Simulation summary

Q: What does DFT (r2SCAN) give for a (10-14)-oriented rhombohedral W<sub>3</sub>Y<sub>2</sub>Ba<sub>6</sub>O<sub>18</sub> surface in R-3m, rhombohedral (Ba termination above O)?
A: The E<sub>surf</sub> is 0.95 J m⁻².

Task: estimate the DFT (r2SCAN) result for a (1 0 3)-oriented α-MoB surface (Mo termination above Mo and B).
Answer: E<sub>surf</sub> 3.41 J m⁻²

Q: What does DFT (r2SCAN) give for a (1 0 2)-oriented monoclinic Ta<sub>3</sub>InO<sub>9</sub> surface in P2<sub>1</sub>/m, monoclinic (2 O termination above O)?
A: The E<sub>surf</sub> is 0.91 J m⁻².

Task: estimate the DFT (r2SCAN) result for the (001) surface of CsTa(PO4)2 in C2/m (ending in half a plane of Cs over O).
Answer: E<sub>surf</sub> 0.25 J m⁻²

Q: What does DFT (r2SCAN) give for a (2 1 0)-oriented α-SrSi<sub>2</sub> surface (Si termination above Si and Si)?
A: The E<sub>surf</sub> is 0.80 J m⁻².

Task: estimate the DFT (r2SCAN) result for the (110) surface of NaIO2F2 in Cmcm (ending in F over I, 2 O and F).
Answer: E<sub>surf</sub> 0.36 J m⁻²

Task: estimate the r2SCAN+rVV10 result for a (4 0 -1)-oriented monoclinic TiGeTe<sub>6</sub> surface in C2/m, monoclinic (Te termination above a half layer of Te, Te, a half layer of Te and Te).
Answer: E<sub>surf</sub> 0.19 J m⁻²

Q: What does DFT (r2SCAN) give for the (0001) surface of LuCuSi in P63/mmc (ending in half a plane of Lu over CuSi)?
A: The E<sub>surf</sub> is 1.77 J m⁻².

Q: What does DFT (r2SCAN) give for a (21-31)-oriented rhombohedral La<sub>6</sub>SbO<sub>12</sub> surface in R-3, rhombohedral (O termination above O and 2 O)?
A: The E<sub>surf</sub> is 0.67 J m⁻².

Q: What does r2SCAN+rVV10 give for a (011)-oriented Bi2LaSrS6 surface in P2_1/c (S-terminated, with S and Bi beneath)?
A: The E<sub>surf</sub> is 0.65 J m⁻².

Task: estimate the DFT (r2SCAN) result for a (01-12)-oriented rhombohedral GdOF surface (OF termination above Gd).
Answer: E<sub>surf</sub> 0.81 J m⁻²

Q: What does r2SCAN+U+rVV10 give for a (0 1 1)-oriented triclinic Mo<sub>2</sub>MnF<sub>12</sub> surface in P-1, triclinic (F termination above F and F)?
A: The E<sub>surf</sub> is 0.31 J m⁻².

Task: estimate the DFT (r2SCAN) result for a (0 0 1)-oriented tetragonal AlCuPt<sub>2</sub> surface in P4/mmm, tetragonal (a half layer of Pt termination above CuAl).
Answer: E<sub>surf</sub> 2.20 J m⁻²

Q: What does DFT (r2SCAN) give for a (01-12)-oriented trigonal Ir<sub>2</sub>CaBa<sub>3</sub>O<sub>9</sub> surface in P-3m1, trigonal (a half layer of O termination above BaIr)?
A: The E<sub>surf</sub> is 0.98 J m⁻².

Task: estimate the DFT (r2SCAN) result for a (0 0 1)-oriented orthorhombic AgPt<sub>2</sub>Ba<sub>2</sub> surface in Immm, orthorhombic (Ba termination above Pt<sub>2</sub>Ag).
Answer: E<sub>surf</sub> 0.57 J m⁻²

Task: estimate the DFT (r2SCAN) result for the (110) surface of Mn2Fe in C2/c (ending in Mn over Mn and Fe).
Answer: E<sub>surf</sub> 2.10 J m⁻²

Q: What does DFT (r2SCAN) give for a (1 1 0)-oriented monoclinic InCuAgF<sub>6</sub> surface in C2/c, monoclinic (CuF<sub>2</sub> (out of CuInF<sub>3</sub>) termination above F, InF (out of CuInF<sub>3</sub>) and Ag<sub>2</sub>F<sub>4</sub>)?
A: The E<sub>surf</sub> is 0.47 J m⁻².

Q: What does DFT (r2SCAN) give for a (2 1 0)-oriented orthorhombic TiLu<sub>2</sub>O<sub>5</sub> surface in Pnma, orthorhombic (4 O termination above O)?
A: The E<sub>surf</sub> is 0.97 J m⁻².

Task: estimate the DFT (r2SCAN) result for a (11-20)-oriented hexagonal Na<sub>2</sub>Nb<sub>2</sub>P<sub>6</sub>O<sub>21</sub> surface in P6<sub>3</sub>/m, hexagonal (4 O termination above 2 O (out of P<sub>2</sub>O<sub>2</sub>), a half layer of O, 2 P (out of P<sub>2</sub>O<sub>2</sub>) and P<sub>4</sub>O).
Answer: E<sub>surf</sub> 0.97 J m⁻²

Q: What does r2SCAN+rVV10 give for the (110) surface of Al2GeTe in I-42d (ending in Al over GeTe)?
A: The E<sub>surf</sub> is 0.79 J m⁻².

Task: estimate the DFT (r2SCAN) result for a (0 1 0)-oriented orthorhombic TiAg<sub>2</sub>BaS<sub>4</sub> surface in I222, orthorhombic (2 S termination above BaAg<sub>2</sub>Ti).
Answer: E<sub>surf</sub> 0.28 J m⁻²

Q: What does r2SCAN+U give for a (0001)-oriented rhombohedral SrNiSe<sub>2</sub>O<sub>8</sub> surface in R-3, rhombohedral (a half layer of Sr termination above O)?
A: The E<sub>surf</sub> is 0.54 J m⁻².

Q: What does DFT (r2SCAN) give for a (0 0 1)-oriented orthorhombic AlZr<sub>4</sub>C<sub>2</sub> surface in Cmcm, orthorhombic (a half layer of ZrAl termination above Zr)?
A: The E<sub>surf</sub> is 1.92 J m⁻².

Q: What does DFT (r2SCAN) give for a (1 0 0)-oriented tetragonal Pd<sub>3</sub>Co surface in P4/mmm, tetragonal (a half layer of CoPd termination above 2 Pd)?
A: The E<sub>surf</sub> is 1.81 J m⁻².

Q: What does r2SCAN+U give for a (0 1 0)-oriented monoclinic UFeSr<sub>2</sub>O<sub>6</sub> surface in P2<sub>1</sub>/c, monoclinic (O termination above O)?
A: The E<sub>surf</sub> is 0.90 J m⁻².

Q: What does DFT (r2SCAN) give for a (0 1 0)-oriented triclinic Pr<sub>2</sub>SiO<sub>4</sub>CN<sub>2</sub> surface in P-1, triclinic (N termination above O)?
A: The E<sub>surf</sub> is 0.58 J m⁻².

Task: estimate the DFT (r2SCAN) result for a (2 0 -1)-oriented monoclinic NbCa<sub>2</sub>N<sub>3</sub> surface in C2/c, monoclinic (N termination above Ca<sub>2</sub>NbN).
Answer: E<sub>surf</sub> 0.69 J m⁻²

Task: estimate the DFT (r2SCAN) result for a (10-12)-oriented hexagonal AuCaSb surface in P6<sub>3</sub>/mmc, hexagonal (AuSb termination above 2 Ca).
Answer: E<sub>surf</sub> 0.58 J m⁻²

Q: What does r2SCAN+rVV10 give for a (1 0 0)-oriented orthorhombic Sn<sub>2</sub>Sr<sub>5</sub>P<sub>6</sub> surface in Pbam, orthorhombic (a half layer of Sr termination above P)?
A: The E<sub>surf</sub> is 0.68 J m⁻².

Task: estimate the r2SCAN+rVV10 result for a (1 0 0)-oriented monoclinic Ba<sub>3</sub>AsN surface in C2/m, monoclinic (BaAs termination above 2 Ba).
Answer: E<sub>surf</sub> 0.53 J m⁻²

Task: estimate the DFT (r2SCAN) result for a (1 1 2)-oriented alpha-MgSO<sub>4</sub> surface (O termination above O and O).
Answer: E<sub>surf</sub> 0.53 J m⁻²

Q: What does DFT (r2SCAN) give for a (1 2 1)-oriented orthorhombic ordered Sr<sub>1.5</sub>Ca<sub>0.5</sub>Ge surface in Ibam, orthorhombic (Sr termination above Sr and SrCa)?
A: The E<sub>surf</sub> is 0.53 J m⁻².